{"formula": "a-InGaZnO4 (low density, 5.24 g/cc)", "case": "metal with a share of the trapped electrons at an O vacancy (charge 0)", "xc": "r2SCAN ΔSCF", "remark": "not checked against measurements; a learned potential made the glass; some sites aren't minima in HSE06; some sites include a lasting rearrangement of the glass", "Zn 2p chemical shift with respect to the average Zn 2p binding energy in the defect-free film, highest of 15 sites where that atom is zinc [eV]": 0.69, "1-standard-deviation spread of the Zn 2p XPS chemical shift over the 15 sites at which that atom is zinc [eV]": 0.35, "site-averaged Zn 2p CLS in 2-fold oxygen coordination (6 sites, site BE minus mean Zn BE in the defect-free film) [eV]": 0.37, "site-averaged Zn 2p CLS in 3-fold oxygen coordination (8 sites, site BE minus mean Zn BE in the defect-free film) [eV]": -0.07}
{"formula": "the gas-phase dissociative electron attachment e⁻ + Si(OMe)3(OPh) → Si(OMe)2(OPh) + OCH3⁻", "xc": "r2SCAN-D4//ωB97X-D3(BJ)", "remark": "not checked against measurements", "thermodynamic threshold (T = 0 K) [eV]": 3.58}
{"formula": "gaseous HfF3(NMe2)", "case": "name: (dimethylamido)trifluorohafnium", "xc": "r2SCAN-D4//ωB97X-D3(BJ)", "remark": "not checked against measurements", "vertical ionization potential [eV]": 8.84, "adiabatic electron affinity (AEA) [eV]": 0.10, "vertical detachment energy (VDE) of the anion [eV]": 1.68}
{"formula": "gas-phase dissociative electron attachment e⁻ + SnPhCl3 → SnCl3 + Ph⁻", "xc": "B2GP-PLYP-D3(BJ)//ωB97X-D3(BJ)", "remark": "not checked against measurements", "thermodynamic threshold (T = 0 K) [eV]": 2.31}
{"formula": "amorphous In-Ga-O with In:Ga = 1:5", "case": "Ga atom (bonded to 4 O; 3.92 Å from the defect) at an O vacancy holding one H (charge +1; as H on metal; the missing O was bonded to 3 Ga; nearest metals Ga at 2.0 Å, Ga at 2.2 Å, Ga at 2.7 Å, Ga at 3.0 Å and Ga at 3.3 Å)", "xc": "LAK on r2SCAN geometries", "remark": "such values missed their lab check; a learned potential made the glass; includes a lasting rearrangement of the glass", "quadrupole interaction constant C_Q of the ⁷¹Ga nucleus [MHz]": 19.1}
{"formula": "the gas-phase silylation RuCl4 + Si2H6 → Ru(SiH3)Cl3 + SiH3Cl", "xc": "ωB97X-D3(BJ)", "length of the Si-Si bond of the second reactant that undergoes reaction [Å]": 2.33, "MBO of the reacting Si–Si bond in reactant 2": 0.95, "q(Si) (Hirshfeld, reacting atom of reactant 2) [e]": 0.2}
{"formula": "near-interface oxygen vacancy in a-HfO2/a-In3GaZn2O8", "case": "3.4 Å deep in a-HfO2 from interface 1, bonded to 3 Hf, for EF at the valence band edge of a-In3GaZn2O8 and O2 molecules as the reservoir", "xc": "HISS", "remark": "one site in one model; the defect moves or rebonds away from this site; not converged with the cell's size; a lower structure may be missing; not checked against measurements", "defect formation energy in charge state +2 [eV]": -1.76}
{"formula": "step H2O* + I* → HI* + OH* on TaSi2(10-12) with Si termination", "xc": "harmonic transition-state theory on optB88-vdW//rev-vdW-DF2", "remark": "the same calculation in rev-vdW-DF2 missed its lab check on barriers", "300 °C reverse rate constant per site at unit coverages, log10(k/s⁻¹)": 9.9}
{"formula": "a shorted capacitor of polar (Pca21) HfO2 (001) between Ti-ended TiN(111) electrodes", "case": "6 cation planes thick, rock-salt TiN strained to fit the film, abrupt single-domain model, polarization counted from cubic fluorite", "xc": "LDA on r2SCAN+rVV10 geometries", "remark": "the same calculation in r2SCAN+rVV10 missed its lab check; the film is so thin that its interfaces distort its middle; includes any change in the interface's bonding", "change in electron Schottky barrier height on polarization reversal (P away from minus toward the electrode) [eV]": -0.09}
{"formula": "scandium-doped wurtzite GaN (25% of cation sites) with dopants only in alternate basal planes", "case": "monodomain state, Ga36Sc12N48 cell at its equilibrium lattice parameters", "xc": "HSE06", "remark": "not checked against measurements", "elastic constant C11 [GPa]": 309, "elastic constant C12 [GPa]": 131, "elastic constant C13 [GPa]": 114, "elastic constant C33 [GPa]": 294, "elastic constant C44 [GPa]": 78}
{"formula": "pair of neutral Ni and Ag atoms in vacuum", "case": "zero of energy at infinitely separated atoms, lowest electronic state obtained", "xc": "scalar-relativistic MP2", "remark": "not checked against measurements; less sure, as one determinant describes the pair poorly", "interaction energy ΔE_int at 1.3 Å [eV]": 35.02}
{"formula": "gas-phase dissociative ionization e⁻ + Sb(SiMe3)2 → Sb(SiMe3) + SiMe3⁺ + 2 e⁻", "xc": "CCSD(T)//ωB97X-D3(BJ)", "remark": "not checked against measurements", "thermodynamic threshold (T = 0 K) [eV]": 8.73}
{"formula": "short-circuited Ir(110)/Pca2_1-Hf0.5Zr0.5O2(001)/Ir(110) heterostructure", "case": "8 cation planes thick, ordered alloy, fcc Ir strained to fit the film, abrupt single-domain model, polarization counted from cubic fluorite, polarized from bottom to top, with one O vacancy in the outermost layer at the bottom interface, one per 79 Å², neutral cell, planes counted from the interface that the polarization points away from", "xc": "r2SCAN+rVV10", "remark": "not checked against measurements", "DOS(EF) of cation plane 1 [per eV per cation]": 0.058, "DOS(EF) of cation plane 2 [per eV per cation]": 0.0041, "DOS(EF) of cation plane 3 [per eV per cation]": 0.00023, "DOS(EF) of cation plane 4 [per eV per cation]": 1.5e-05, "DOS(EF) of cation plane 5 [per eV per cation]": 2.8e-05, "DOS(EF) of cation plane 6 [per eV per cation]": 0.00036}
{"formula": "Al2O3", "sg": "No. 167", "case": "corundum lattice, sheared along [0-111] on the (01-12) plane, remaining stresses kept at zero", "xc": "r²SCAN", "Cauchy shear stress at 1.4% shear strain [GPa]": 2.73, "Cauchy shear stress at 3.5% shear strain [GPa]": 6.81, "Cauchy shear stress at 7% shear strain [GPa]": 13.6, "Cauchy shear stress at 10.5% shear strain [GPa]": 20.2, "Cauchy shear stress at 14% shear strain [GPa]": 26.2, "Cauchy shear stress at 17.5% shear strain [GPa]": 30.7}
{"formula": "one added water molecule (whole or as two hydroxyls) in amorphous In-Zn oxide (In:Zn = 2:1)", "case": "charge 0, as two hydroxyls, with O bonded to In at 2.20 Å, In at 2.31 Å, In at 2.40 Å, and O bonded to Zn at 2.02 Å, In at 2.26 Å", "xc": "r²SCAN", "remark": "a learned potential made the glass", "maximum harmonic wavenumber ν̃_max of the defect atoms, host held fixed [cm^-1]": 3768, "mean q_Bader of that O [e]": -1.27}
{"formula": "gaseous In(hmds)", "case": "name: (bis(trimethylsilyl)amido)indium", "xc": "binary-encounter-Bethe (BEB) theory on Hartree-Fock orbitals with an ωB97M-V threshold", "remark": "not checked against measurements", "total ionisation cross section σ_ion for 70 eV electrons [Å²]": 29.4, "total ionisation cross section σ_ion for 100 eV electrons [Å²]": 28.4, "total ionisation cross section σ_ion for 200 eV electrons [Å²]": 22.4, "total ionisation cross section σ_ion for 500 eV electrons [Å²]": 13.1, "total ionisation cross section σ_ion for 1000 eV electrons [Å²]": 7.96}